formula  case  functional  remark  energy of molecular adsorption, with negative values meaning bound [eV]
a-SiO$_2$ (4.1 OH/nm²)  MoO2Cl2 adsorbed on a full inhibitor layer of benzoic acid (bound by PhCOOH + OH* → C7H5O2* + H2O; 3.4 per nm²), less one molecule per cell,, 1.45 nm² supercell  rev-vdW-DF2//r2SCAN+rVV10  not checked against measurements; one patch of a glass that a learned potential made; the slab has a lower form  -0.79